Formula  Symmetry  Functional  Result
MnInF5  C2/c  r²SCAN+U  average spin moment per Mn atom including induced moments 5 Bohr magnetons
BaAgF4  I4/mcm  r2SCAN  average spin moment per Ag atom including induced moments 1 Bohr magnetons
KEuAsO4  P2_1/m  r²SCAN+U  average spin moment per Eu atom including induced moments 6.99 Bohr magnetons
MnVO(PO4)  P-1  r²SCAN+U  average spin moment per Mn atom including induced moments 5 Bohr magnetons; average spin moment per V atom including induced moments 2 Bohr magnetons
BaVOF4  Pca21  r²SCAN+U  average spin moment per V atom including induced moments 1 Bohr magnetons
Cs3PtO4  I4/mmm  r2SCAN  average spin moment per Pt atom including induced moments 3 Bohr magnetons
ZnNiTiO4  Imma  r²SCAN+U  average spin moment per Ni atom including induced moments 2 Bohr magnetons
VAlB4  Immm  r2SCAN  average spin moment per V atom including induced moments 0.89 Bohr magnetons
Fe2Ta2O7  C2/m  r²SCAN+U  average spin moment per Fe atom including induced moments 4 Bohr magnetons
Fe2AlSi  Fm-3m  r2SCAN  average spin moment per Fe atom including induced moments 0.17 Bohr magnetons
Ba2MgRuO6  Fm-3m  r2SCAN  average spin moment per Ru atom including induced moments 1.98 Bohr magnetons
Ti2Co2In  Immm  r2SCAN  average spin moment per Co atom including induced moments 0.67 Bohr magnetons